CH<sub>3</sub>CH(CH<sub>3</sub>)CH<sub>3</sub>(ads) → CH<sub>3</sub>C(CH<sub>3</sub>)CH<sub>3</sub>(ads) + H(ads) on the Ru(10-11) surface
functional: RPBE//rev-vdW-DF2
remark: not checked against measurements
ΔE of reaction with adsorbates at infinite separation: 0.45 eV

amorphous Al<sub>2</sub>O<sub>3</sub> with 7.2 OH/nm², reaction O-[C3H9Si]* + Hf(NMe2)4 → O-Hf(NMe2)3* + [C3H9Si]NMe2 (Hf(NMe2)4 = tetrakis(dimethylamido)hafnium) at a full inhibitor layer of (dimethylamino)trimethylsilane (bound by SiMe3(NMe2) + H* → SiC3H9* + C2H7N; 2.7 per nm²), surface cell area 1.11 nm²
functional: r²SCAN+rVV10
remark: not checked against measurements; one patch of a glass that a learned potential made; the slab has a lower form
E(adsorbed products) − E(separated reactants): 0.06 eV
overall reaction energy, separated reactants to separated products: -0.21 eV

cyclo[CH(SiH)CHCHCHCH]* ⟶ (Cp)* + SiH* on NbSi<sub>2</sub>(10-12) with Si termination
functional: optB88-vdW//rev-vdW-DF2
remark: not checked against measurements
ΔE of reaction with adsorbates at infinite separation: -0.16 eV

the reaction W(C2H5)F4* → WF4* + C2H5* on W(110)
functional: RPBE//rev-vdW-DF2
remark: this method puts whole depositions too far uphill
ΔE of reaction with adsorbates at infinite separation: -0.69 eV

α-cristobalite SiO<sub>2</sub>(101) with 4.9 single Si-OH groups per nm², reaction O-H* + WCl5 → O-WCl4* + HCl (first ligand exchange), 1.63 nm² supercell
functional: rev-vdW-DF2//r²SCAN+rVV10
remark: not checked against measurements
reaction energy ΔE, separated reactants → separated products: -0.53 eV
reaction energy excluding product desorption (separated reactants to adsorbed products): -1.02 eV
energy needed to release the adsorbed product into the gas phase: 0.49 eV

surface reaction Co(CH<sub>2</sub>CHCH<sub>2</sub>)(CO)_ads → Co(CO)_ads + CH<sub>2</sub>CHCH<sub>2</sub>_ads at the Al/Co-terminated (110) surface of CoAl
functional: r²SCAN+rVV10//rev-vdW-DF2
remark: this method puts whole depositions too far uphill; the energy of spin polarization is rev-vdW-DF2's; the slab's lower magnetic state isn't used
ΔE of reaction with adsorbates at infinite separation: 0.48 eV

the reaction (EtCp)* + O* → cyclo[C(CHCH3)CHCHCHCH]* + OH* on Ir(111)
functional: RPBE//rev-vdW-DF2
remark: not checked against measurements
ΔE of reaction with adsorbates at infinite separation: -0.16 eV

amorphous Si3N4 with 4.3 NH2 and 4.3 NH per nm², reaction N-H* + Ru(EtCp)(dmpd) → N-Ru(dmpd)* + EtCpH (Ru(EtCp)(dmpd) = (2,4-dimethylpentadienyl)(ethylcyclopentadienyl)ruthenium) at a full inhibitor layer of acetic acid (bound by AcOH + NH2* → C2H3O2* + NH3; 4.3 per nm²), less one molecule per cell,, 1.16 nm² cell
functional: optB88-vdW//r²SCAN+rVV10
remark: not checked against measurements; its edge-sharing tetrahedra may be unusually reactive; one patch of a glass that a learned potential made; the slab has a lower form
overall reaction energy, separated reactants to separated products: 1.50 eV

reaction Ti(N(CH3)2)2Cl2* + Al(N(CH3)2)2* → Al(N(CH3)2)2Cl* + Ti(N(CH3)2)2Cl* on Al-terminated γ-TiAl(110)
functional: rev-vdW-DF2
remark: this method puts whole depositions too far uphill
ΔE of reaction with adsorbates at infinite separation: -0.07 eV

NH<sub>2</sub>* + O* → NH* + OH* step on the (111) surface of Ni
functional: rev-vdW-DF2
remark: not checked against measurements
ΔE of reaction with adsorbates at infinite separation: -0.16 eV

detachment of acac from SiH<sub>2</sub> in SiH<sub>2</sub>OC(CH<sub>3</sub>)(CHC(CH<sub>3</sub>)(O))* on Mo(111), with both fragments remaining adsorbed, acac: acetylacetonate
functional: rev-vdW-DF2
remark: not checked against measurements
ΔE of reaction with adsorbates at infinite separation: -0.43 eV

the reaction CH3Br* → CH3* + Br* on Si-terminated tetragonal MoSi2(112)
functional: RPBE//rev-vdW-DF2
remark: not checked against measurements
ΔE of reaction with adsorbates at infinite separation: -2.28 eV

CCOH(ads) → CCO(ads) + H(ads) on the Rh(211) surface
functional: rev-vdW-DF2
remark: not checked against measurements
ΔE of reaction with adsorbates at infinite separation: -0.13 eV

otherwise clean silicon (001)-(2×1) surface whose top atomic layer is germanium, reaction SnH2* → Sn* + H2(g) (elimination from an adsorbed fragment; the group's H leaves with one of its own H atoms) bridging neighbouring atoms of two dimers in one row (Ge and Ge), 2.36 nm² supercell
functional: RPBE//r²SCAN+rVV10
remark: not checked against measurements; the initial surface has a lower form; the surface rearranged as it relaxed
reaction energy including product desorption: -0.47 eV
energy change of reaction up to the adsorbed products: -0.45 eV

the reaction Al(CH2CHCH2)(N(CH3)2)2* → Al(CH2CHCH2)(N(CH3)2)* + N(CH3)2* on Al/Rh-terminated RhAl(110)
functional: r²SCAN+rVV10//rev-vdW-DF2
remark: this method puts whole depositions too far uphill
ΔE of reaction with adsorbates at infinite separation: 0.15 eV

the reaction Ta(NH)I* → TaNI* + H* on N-terminated ε-TaN(10-11)
functional: rev-vdW-DF2
remark: this method puts whole depositions too far uphill
ΔE of reaction with adsorbates at infinite separation: -0.69 eV

SiCl<sub>2</sub>F<sub>2</sub>* → SiCl<sub>2</sub>F* + F* on the Si/Ti-terminated C54-TiSi<sub>2</sub>(131) surface (lattice parameters a < b < c)
functional: RPBE//rev-vdW-DF2
remark: not checked against measurements
ΔE of reaction with adsorbates at infinite separation: -1.64 eV

amorphous HfO<sub>2</sub> with 6.7 OH/nm², reaction [C4H9S]* + HfCp(NMe2)3 → NMe2* + [C4H9S]Hf(C5H5)(NMe2)2 (HfCp(NMe2)3 = (cyclopentadienyl)tris(dimethylamido)hafnium) at a full inhibitor layer of butanethiol (bound by BuSH + OH* → C4H9S* + H2O; 3.3 per nm²), surface cell area 1.19 nm²
functional: optB88-vdW//r²SCAN+rVV10
remark: not checked against measurements; one patch of a glass that a learned potential made
E(adsorbed products) − E(separated reactants): -0.58 eV
overall reaction energy, separated reactants to separated products: 0.08 eV

clean Si(001)-(2×1) surface, ε<sub>xx</sub> = ε<sub>yy</sub> = −3.0%, reaction As (second layer) + Si (top layer) → As (top layer) + Si (second layer) (direct exchange between the top two layers; the two bonded atoms swap places directly, with no adatom or vacancy to help), 2.22 nm² supercell
functional: r²SCAN+rVV10
remark: not checked against measurements; a bare dimer is flat rather than buckled in some state
ΔE<sub>rxn</sub>: -1.04 eV

bond-breaking step that turns adsorbed CH<sub>3</sub>C(CH<sub>3</sub>)NCCHN into adsorbed CH<sub>3</sub>C(CH<sub>2</sub>)NCCHN plus hydrogen adatom on Co/Si-terminated CoSi(100)
functional: RPBE//rev-vdW-DF2
remark: not checked against measurements
ΔE of reaction with adsorbates at infinite separation: 0.29 eV

reaction Mo((CH3)3CNH)((CH3)3CN)(NH2)* → Mo((CH3)3CNH2)((CH3)3CN)(NH)* on Mo/N-terminated β-Mo2N(001)
functional: optB88-vdW//rev-vdW-DF2
remark: this method puts whole depositions too far uphill; the program warned about an electronic state
ΔE of reaction with adsorbates at infinite separation: 0.74 eV

SiF<sub>3</sub>* → SiF<sub>2</sub>* + F* step on the Si-terminated RhSi(011) slab (MnP prototype, axes b < a < c)
functional: r²SCAN+rVV10//rev-vdW-DF2
remark: not checked against measurements
ΔE of reaction with adsorbates at infinite separation: -0.34 eV

reaction Ru(chd)(CO)* → Ru(chd)* + CO* on Ru/Si-terminated CsCl-type RuSi(110), chd: 1,3-cyclohexadiene
functional: rev-vdW-DF2
remark: this method puts whole depositions too far uphill
ΔE of reaction with adsorbates at infinite separation: 0.18 eV

otherwise clean Si(001)-2×1, strained by −3.0% in its plane, reaction H* + H* → H2(g) (recombinative desorption) at the two atoms of one dimer (Si-H and Si-H), 2.22 nm² cell
functional: r²SCAN+rVV10
remark: not checked against measurements
reaction energy including product desorption: 2.02 eV
energy change of reaction up to the adsorbed products: 1.95 eV
energy needed to release the adsorbed product into the gas phase: 0.07 eV